Calculated properties

| Crystal | Space group | Case | Functional | Remark | Result |
|---|---|---|---|---|---|
| TaNb2P3 | #187 | neutral point defect V_P (next to 6 Nb), supercell size: 24 atoms | optB88-vdW | - | density of states within about 0.4 eV of the Fermi level 0.431 states/eV per atom |
| SrSi2 | - | (001) slab, thickness ≈ 8 Å | r²SCAN+D3(BJ) | - | work function 3.7 eV |
| NaBaP(10-10) | #189 | 13.6 Å thin film | r²SCAN+D3(BJ)-ATM | - | ionization energy 2.4 eV |
| ZrAl3 | #12 | point defect Sn_Al (site 3 of 3), 1 in every 24 substituted | DFT (r2SCAN) | - | density of states within about 0.4 eV of the Fermi level 0.259 states/eV per atom |
| ZrGeTe4(110) | #36 | 11.5 Å thin film | HSE06@PBE | - | calculated smallest direct gap 1.116 eV |
| Na2TaNbO6 | #146 | - | DFT-PBE | - | elastic constant C44 46.85 GPa; highest zone-centre vibration of the computed cell 899.5 cm⁻¹; Poisson's ratio (Hill average) 0.281; longitudinal speed of sound in a polycrystal 5.846 km/s; transverse speed of sound in a polycrystal 3.227 km/s; elastic Debye temperature 464.1 K |
| Mg2ZnSi2 | P2/c | - | DFT-PBEsol | - | volume 19 Å³/atom |
| Ge3Si2C | #44 | - | DFT-PBEsol | - | density of states within about 0.4 eV of the Fermi level 0.133 states/eV per atom |
| AuCuSn2(010) | #44 | 15.8 Å thin film | DFT-PBE | - | work function 4.5 eV |
| Ga4SeS2Te3 | #8 | - | DFT (LDA) | doubtful: it includes the strain energy of another functional's geometry | energy of formation -0.2 eV/atom |
| zinc blende BeTe(110) | - | 9.9 Å thin film | HSE06@PBE | - | ionization energy 5.6 eV |
| ordered GeS0.5Se0.5 | - | point defect Al_Ge (next to 2 S and 1 Se) in a sheet, 12.5% Al doping | DFT-PBE | doubtful: the moment doesn't fit the electron count, so bands are partly filled on this k-mesh | net spin moment of the cell 0.555 μB; largest spin moment on one atom 0.130 μB |